First-principles data

r2SCAN+U+rVV10 predicts that Co(H2PO2)Cl·H2O (Pbca) has a hole density of states mass of 7.9 m_e, an effective density of valence states at 300 K of 5.6e+20 per cm³ and a distance to the next valence band of its spin of 0.00 eV.
r2SCAN+rVV10 predicts that PdI2O6 (Pbca) has a hole density of states mass of 10 m_e, an effective density of valence states at 300 K of 8e+20 per cm³ and a distance to the next valence band of 0.00 eV.
r2SCAN+rVV10 predicts that TlIBr4 (C2/c) has a hole density of states mass of 4.9 m_e, an effective density of valence states at 300 K of 2.7e+20 per cm³ and a distance to the next valence band of 0.04 eV.
r2SCAN+rVV10 predicts that YCmCl6 (C2) has a hole density of states mass of 1.7 m_e, an effective density of valence states at 300 K of 5.3e+19 per cm³, a distance to the next valence band of its spin of 0.13 eV and a distance to the valence top of the other spin of 0.58 eV.
r2SCAN+rVV10 predicts that PbV2O6 (C2/m) has a hole density of states mass of 8.8 m_e, an effective density of valence states at 300 K of 6.5e+20 per cm³ and a distance to the next valence band of 0.03 eV.
r2SCAN+rVV10 gives C12H12CaN2O8 (P2_1/c) a hole density of states mass of 14 m_e, an effective density of valence states at 300 K of 1.3e+21 per cm³ and a distance to the next valence band of 0.00 eV.
r2SCAN+rVV10 gives AlS (C2/m) a hole density of states mass of 2.8 m_e, an effective density of valence states at 300 K of 1.1e+20 per cm³ and a distance to the next valence band of 0.96 eV.
r2SCAN+U+rVV10 gives Fe2AgBr6Cl2 (P-1) a hole density of states mass of 3.8 m_e, an effective density of valence states at 300 K of 1.8e+20 per cm³ and a distance to the next valence band of its spin of 0.12 eV.
r2SCAN+rVV10 predicts that RbPaOBr4 (C2/m) has a hole density of states mass of 1.9 m_e, an effective density of valence states at 300 K of 6.7e+19 per cm³ and a distance to the next valence band of 0.05 eV.
r2SCAN+rVV10 predicts that InSe2H (Cc) has a hole density of states mass of 1.9 m_e, an effective density of valence states at 300 K of 6.8e+19 per cm³ and a distance to the next valence band of 0.23 eV.
r2SCAN+U+rVV10 predicts that silver manganese chloride (AgMn5Cl12) (C2/m) has a hole density of states mass of 8.6 m_e, an effective density of valence states at 300 K of 6.3e+20 per cm³ and a distance to the next valence band of its spin of 0.00 eV.
r2SCAN+rVV10 gives Ta3TeBr7 (Cm) a hole density of states mass of 13 m_e, an effective density of valence states at 300 K of 1.1e+21 per cm³ and a distance to the next valence band of 0.02 eV.
r2SCAN predicts that Bi2OF4 (C2/c) has a hole density of states mass of 6.2 m_e, an effective density of valence states at 300 K of 3.8e+20 per cm³ and a distance to the next valence band of 0.27 eV.
r2SCAN+rVV10 gives PtP2S6 (C2) a hole density of states mass of 3.7 m_e, an effective density of valence states at 300 K of 1.8e+20 per cm³ and a distance to the next valence band of 0.06 eV.
r2SCAN+rVV10 gives C12H14N4O4Zn (C2/c) a hole density of states mass of 12 m_e, an effective density of valence states at 300 K of 1e+21 per cm³ and a distance to the next valence band of 0.00 eV.
r2SCAN+U+rVV10 gives magnesium chromium bromide (Mg2CrBr6) (C2/m) a hole density of states mass of 7.2 m_e, an effective density of valence states at 300 K of 4.8e+20 per cm³ and a distance to the next valence band of its spin of 1.14 eV.
r2SCAN+rVV10 gives SmSBr (Pmmn) a hole density of states mass of 1.8 m_e, an effective density of valence states at 300 K of 6e+19 per cm³ and a distance to the next valence band of 0.16 eV.
r2SCAN+rVV10 gives Na2Zn3(SeO3)4·2H2O (C2/c) a hole density of states mass of 7.0 m_e, an effective density of valence states at 300 K of 4.7e+20 per cm³ and a distance to the next valence band of 0.00 eV.
r2SCAN+rVV10 gives LiH2F3 (Pnma) a hole density of states mass of 8.1 m_e, an effective density of valence states at 300 K of 5.8e+20 per cm³ and a distance to the next valence band of 0.00 eV.
r2SCAN+rVV10 predicts that ordered SnSe1.5S0.5 (Pmn2_1) has a hole density of states mass of 2.9 m_e, an effective density of valence states at 300 K of 1.2e+20 per cm³ and a distance to the next valence band of 0.00 eV.
r2SCAN+rVV10 predicts that HgGeF5 (P-1) has a hole density of states mass of 6.7 m_e, an effective density of valence states at 300 K of 4.4e+20 per cm³ and a distance to the next valence band of 1.92 eV.
r2SCAN+rVV10 predicts that CsGeH (P2_1/m) has a hole density of states mass of 1.3 m_e, an effective density of valence states at 300 K of 3.7e+19 per cm³ and a distance to the next valence band of 0.86 eV.
r2SCAN+rVV10 gives NaTc12Br25 (P-1) a hole density of states mass of 5.8 m_e, an effective density of valence states at 300 K of 3.5e+20 per cm³ and a distance to the next valence band of 0.05 eV.
r2SCAN+U+rVV10 gives gallium vanadium chloride (GaV2Cl6) (C2/m) a hole density of states mass of 8.0 m_e, an effective density of valence states at 300 K of 5.7e+20 per cm³ and a distance to the next valence band of its spin of 0.39 eV.